DFT results

formula, symmetry, system, functional, remark, result
TiTaCoAl, Pmmm, -, GGA-PBEsol, -, electronic density of states near the Fermi level (within about 0.2 eV) 1.049 states/eV per atom; ⟨v_F⟩ 3.397 10⁵ m/s
TiSiC2, R3m, under uniaxial strain of +1% in the [0001] direction, PET-OMat-S (machine-learned potential), without LO-TO splitting, maximum zone-center phonon frequency (no LO-TO splitting) 723 cm-1